Computed values

| Formula | System | Functional | Signed vertical distance of N above the clean slab's top atoms [angstrom] | Nearest-neighbor N–Si distance [angstrom] | Nearest-neighbor N–Ni distance [angstrom] | Distance d_N–N to the nearest neighbouring N of the overlayer [angstrom] | Bader charge of the nitrogen atom [e] |
|---|---|---|---|---|---|---|---|
| subsurface interstitial N under the Ni/Si-terminated NiSi(010) surface | axes b < a < c, the most weakly bound atom of an adsorbed layer of 10.4 N atoms/nm² (6 per cell), with the others left on the surface, most stable site 2.15 to 4.3 Å deep | rev-vdW-DF2 | -3.13 | 1.75 | 1.89 | 3.89 | -1.78 |